r2SCAN gives NaLiRaSnSe4 (I-4) (+3.6% uniaxial strain along [001], other dimensions held) a static dielectric constant ε_0 of 9.9. r²SCAN+D3(BJ) gives the potassium silver arsenide K3Ag3As2 (R-3m, #166) a static dielectric constant ε_0 of 11.7.